DFT results

| compound | method | remark | result |
|---|---|---|---|
| elementary step C<sub>2</sub>H<sub>5</sub>* → CH<sub>3</sub>* + CH<sub>2</sub>* on TiN(100) with mixed N/Ti termination | harmonic transition-state theory on RPBE//rev-vdW-DF2 | - | log10 of the forward rate constant in s⁻¹ at 200 °C -15.4; log10 of the forward rate constant in s⁻¹ at 300 °C -10.5; log10 of the forward rate constant in s⁻¹ at 400 °C -7.1; lg(k<sub>rev</sub>/s⁻¹) at 300 °C, site-normalised, unit coverages 0.7 |
| elementary step SiH<sub>3</sub>Cl* → SiH<sub>3</sub>* + Cl* on Si-terminated MoSi<sub>2</sub>(10-11) (hexagonal phase) | harmonic transition-state theory on rev-vdW-DF2 | this method missed its lab check on barriers; the saddle is mainly another motion than the bond's breaking; further bonds break past the saddle | log10 of the forward rate constant in s⁻¹ at 200 °C 9.6; log10 of the forward rate constant in s⁻¹ at 300 °C 10.0; log10 of the forward rate constant in s⁻¹ at 400 °C 10.2; lg(k<sub>rev</sub>/s⁻¹) at 300 °C, site-normalised, unit coverages 2.5; log10 of the reactive sticking probability at 300 °C -2.2 |
| OC(O)CC(O)CFO(ads) → OC(O)CC(O)CO(ads) + F(ads) on the Cu(111) surface | harmonic transition-state theory on optB88-vdW//rev-vdW-DF2 | the same calculation in rev-vdW-DF2 missed its lab check on barriers; a lower path, on which other bonds change too, may exist | log10 of the forward rate constant in s⁻¹ at 200 °C 1.7; log10 of the forward rate constant in s⁻¹ at 300 °C 3.8; log10 of the forward rate constant in s⁻¹ at 400 °C 5.3; lg(k<sub>rev</sub>/s⁻¹) at 300 °C, site-normalised, unit coverages 6.8 |
| the reaction CH3C(CH2)(CH3)N* → CH3C(CH3)N* + CH2* on Al-terminated Al3Ta(110) | harmonic transition-state theory on rev-vdW-DF2 | this method missed its lab check on barriers | log10 of the forward rate constant in s⁻¹ at 200 °C 3.7; log10 of the forward rate constant in s⁻¹ at 300 °C 5.4; log10 of the forward rate constant in s⁻¹ at 400 °C 6.6; lg(k<sub>rev</sub>/s⁻¹) at 300 °C, site-normalised, unit coverages 3.7 |